DFT results

Formula, Space group, Case, Theory, Remark, Highest optical phonon frequency at Γ [cm⁻¹]
ordered GaP0.4As0.2Sb0.4, I-4m2, fixed In5P2AsSb2 cell, PET-MAD-S 1.6 (machine-learned potential), without LO-TO splitting, 283